Ti2CF2, neutral F vacancy defect in a sheet, 45-site supercell, all Δμ = 0 relative to the elemental phases; HSE06 hybrid DFT (remark: doubtful: it includes the strain energy of another functional's geometry); formation enthalpy: 5.5 eV